Compound, Space group, Functional, Bulk modulus [GPa]
Cu3PS4, #215, PET-OMAD-S (machine-learned potential), 94
Al7MgBa2, #115, SevenNet-0 (machine-learned potential), 40
In4TaHf, #123, HISS+SOC, 97
SnBa3Te4, #221, PET-OMAD-S (machine-learned potential), 34
ZnNb6Ta, #200, GGA-PBEsol, 179
HgMgCd4Se5Te, #8, GGA-PBEsol, 49
V3ZnCu, I4mm, GGA-PBEsol, 171
Ca2AsPS6, #146, LDA, 30
MoWNb2, #123, MACE-MPA-0 (machine-learned potential), 264
AlAuAgAsS4, #1, GGA-PBEsol, 41
GaCo3Sc2, #166, GGA-PBEsol, 157
Al4In2N3As3, #156, GGA-PBEsol, 93
Rh2IrMg6, #164, PET-OMAD-S (machine-learned potential), 82
Zn2Mg2Ba, #65, PET-OMat-S (machine-learned potential), 25
GaCaSr2N3, #123, SevenNet-l3i5 (machine-learned potential), 61
V2W4CN5, #156, GGA-PBEsol, 376